Simulation summary

* Y₂AgGa₉ intermetallic [No. 123]: DFT (r2SCAN) resistivity times mean free path along worst axis 23.7 ×10⁻¹⁶ Ω m²
* potassium plutonium fluoride KPu₂F₈ [No. 12]: r²SCAN+U resistivity times mean free path along worst axis 733 ×10⁻¹⁶ Ω m², spin polarisation of current 100 %
* TiNb₂Pt intermetallic [No. 131]: DFT (r2SCAN) resistivity times mean free path along worst axis 20.2 ×10⁻¹⁶ Ω m²
* Ag3In [I4/mmm]: DFT (r2SCAN) resistivity times mean free path along worst axis 10.9 ×10⁻¹⁶ Ω m²